Simulation summary

1. rhombohedral NZr in #160: r2SCAN (remark: doubtful) phonon-limited basal-plane resistivity at 300 K 53.22 μΩ·cm, c-axis resistivity due to electron-phonon scattering at 300 K 90.10 μΩ·cm, electron-phonon coupling parameter 0.168, mean free path le of conduction electrons at 300 K 11.90 nm [experiment: NZr (Fm-3m): electron–phonon coupling constant = 0.67; NZr (cubic (A1), Fm-3m): resistivity = 13.6 μΩ cm]
2. TaNi5 in Cmmm, -2.25% biaxial strain in the (001) plane: r2SCAN density of states N(E) averaged over approximately EF ± 0.2 eV 0.772 states/eV per atom, strain energy per atom 11.85 meV atom⁻¹, half-trace of the in-plane stress tensor (compression negative) -7.500 GPa
3. zincblende Si₀.₅Ge₀.₅: HSE06 theoretical electronic band gap 1.09 eV [experiment: Si0.5Ge0.5 (alloy, amorphous): optical gap = 1.45 eV (film, hydrogenated a-Si,Ge:H, about 50 at.% Ge, glow discharge, Tauc plot)]
4. monoclinic C₄La₄OS₃ in #8: PBEsol hole effective mass mh* harmonically averaged over directions 2.238 m_0, frequency of the highest optical mode at Γ in the computed cell 1853 cm^-1
5. tetragonal ordered SrS₀.₂₅Se₀.₇₅ in #123: PET-OMAD-S (machine-learned potential) elastic stiffness constant C44 20.61 GPa, Hill-averaged Poisson ratio 0.248, longitudinal wave velocity of the polycrystalline aggregate 4.380 km s⁻¹, transverse acoustic velocity vT in polycrystalline form 2.535 km s⁻¹, ΘD (elastic) 272.8 K
6. monoclinic LuNbO₄ in #14: WC theoretical electronic band gap 2.16 eV
7. tetragonal AgAlSe₂ in #84: PET-MAD-S 1.6 (machine-learned potential) formation energy -0.67 eV per atom
8. trigonal ordered Hg₀.₃₇₅Cd₀.₆₂₅S₀.₆₂₅Se₀.₃₇₅ in #156, cell parameters taken from Hg₃Zn₅S₅Se₃: r2SCAN ⟨dNN⟩ 2.440 Å, mean Cd-site bond distance (CN = 4) 2.448 Å